{"formula": "gaseous HfOBr", "case": "name: bromooxohafnium", "xc": "ωB97X-D3(BJ)", "q_Hirshfeld(Hf) [e]": 0.69, "q_Hirshfeld(O) [e]": -0.48, "q_Hirshfeld(Br) [e]": -0.20, "Hf Hirshfeld spin population": 0.96, "O Hirshfeld spin population": 0.00, "Br Hirshfeld spin population": 0.03}
{"formula": "bare Ru(0001) versus amorphous SiO2 with 4.1 OH per nm²", "case": "initial uptake of (benzene)(1,3-cyclohexadiene)ruthenium after the inhibitor (dimethylamino)trimethylsilane (100 Pa; a full layer wherever it stays), precursor at 10 Pa", "xc": "transition-state theory on optB88-vdW//r2SCAN+rVV10 (no better than guessing on published processes)", "remark": "r2SCAN+rVV10 missed its lab check on sticking probabilities; first steps on ideal surfaces, not a film's selectivity; one patch of a glass that a learned potential made; the limits are for a further step that takes 1 s or no time; the slab has a lower form; this approach missed its lab check on selectivity; uptake on Ru(0001) may be too high; uptake on SiO2 is rough", "log10 uptake-rate ratio, Ru(0001) over SiO2, at 150 °C (lower bound)": 35.1, "log10 uptake-rate ratio, Ru(0001) over SiO2, at 250 °C (lower bound)": 28.5, "upper bound for the uptake rate on Ru(0001) relative to that on SiO2, as log10, at 150 °C": 44.3, "upper bound for the uptake rate on Ru(0001) relative to that on SiO2, as log10, at 250 °C": 37.8}
{"formula": "an adlayer of atomic N on Rh(211)", "case": "1.07 nm² cell", "xc": "RPBE//rev-vdW-DF2", "remark": "the surface itself rearranges; may be far too high, as forms that rebuild the surface were set aside", "mean energy of formation per adsorbate from N2(g) at 15.0 per nm² [eV]": 0.90}
{"formula": "clean Cu2O(111) slab", "case": "top Cu atom (originally bonded to 1 O), 1.24 nm² cell", "xc": "r2SCAN+rVV10", "net Bader charge on the Cu atom [e]": 0.33, "shortest Cu-surface bond distance, d_min [Å]": 1.89}
{"formula": "the gas-phase reaction Ga(NiPr2)3 → Ga(NHiPr)(NiPr2)2 + propene", "xc": "r2SCAN-D4//PBE0-D3(BJ)", "remark": "not checked against measurements", "one-step enthalpic barrier at 298 K [kJ mol⁻¹]": 254.2}
{"formula": "pristine Ir(111)", "case": "reaction Ru(tmm)(CO)3 → C7H5O3Ru* + H* (by C-H scission; Ru(tmm)(CO)3 = tricarbonyl(trimethylenemethane)ruthenium), 1.02 nm² cell", "xc": "RPBE//r2SCAN+rVV10", "remark": "r2SCAN+rVV10 missed its lab check on barriers; the adsorbed molecule has a nearly broken bond", "energy barrier with respect to the adsorbed state [eV]": 0.82}
{"formula": "freestanding (110)-oriented rutile SnO2 (P42/mnm) film 5 cation layers thick", "case": "bare", "xc": "r2SCAN on r2SCAN+rVV10 geometries", "remark": "not checked against measurements", "surface energy (mean of both faces) [J m-2]": 1.35, "formation energy from the bulk rutile polymorph (P42/mnm) [meV per cation]": 361.2, "unsigned vacuum potential jump ΔV_vac between opposite faces [eV]": 0.00}
{"formula": "the reaction Al(CH3CH(CH2)CH3)(Cp)* → Al(CH3CH(CH2)CH3)* + (Cp)* on Al-terminated θ-CuAl2(001)", "xc": "r2SCAN+rVV10//rev-vdW-DF2", "remark": "the same calculation in rev-vdW-DF2 missed its lab check; a bond is so stretched that an adsorbate may be little more than its pieces; the path may not begin at the reactant's pose; no saddle was found on the path", "barrier along the proposed path, relative to the adsorbed reactant [eV]": 0.02}
{"formula": "clean tungsten (110) versus OH-terminated amorphous SiO2 (4.1 OH/nm²)", "case": "initial uptake of HfCl4 after the inhibitor trimethoxy(phenyl)silane (100 Pa; a layer with a one-molecule gap in each cell wherever it stays), precursor at 10 Pa", "xc": "transition-state theory on r2SCAN+rVV10 (no better than guessing on published processes)", "remark": "this method missed its lab check on sticking probabilities; first steps on ideal surfaces, not a film's selectivity; one patch of a glass that a learned potential made; the slab has a lower form; this approach missed its lab check on selectivity; uptake on W(110) may be too high", "log10(R_W(110)/R_SiO2) for uptake at 150 °C": 0.0, "log10(R_W(110)/R_SiO2) for uptake at 250 °C": 0.0, "log10(R_W(110)/R_SiO2) for uptake at 350 °C": 0.0}
{"formula": "beta′-molybdenum trioxide", "sg": "P21/c", "xc": "optB88-vdW//rev-vdW-DF2", "remark": "not checked against measurements", "Gibbs formation energy at 200 °C under 1 bar O2, from solid Mo, harmonic phonons [eV per atom]": -1.805, "Gibbs formation energy at 300 °C under 1 bar O2, from solid Mo, harmonic phonons [eV per atom]": -1.739, "Gibbs formation energy at 400 °C under 1 bar O2, from solid Mo, harmonic phonons [eV per atom]": -1.673}
{"formula": "calcium fluoride (CaF2)", "sg": "Fm-3m", "case": "(211) cleavage, fluorite-type structure, cut between atomic planes 1.11 Å apart, with Ca and F outermost on both sides", "xc": "r2SCAN+rVV10 on r2SCAN geometries", "remark": "not checked against measurements; may depend on the slab's thickness", "ideal work of separation to form two surfaces relaxed with (1×1) periodicity [J m-2]": 1.72}
{"formula": "α-Al2O3(0001) surface without adsorbates", "case": "band of the umbrella of CH3 bonded to Si (3 modes per cell) at the reacting site after the step SiMe3(NMe2) → SiMe3* + NMe2*, 1.4 nm² cell", "xc": "PBEsol", "remark": "not checked against measurements; the product may have lower forms", "integrated IR absorption intensity per cell, polarised along the surface normal [km/mol]": 18}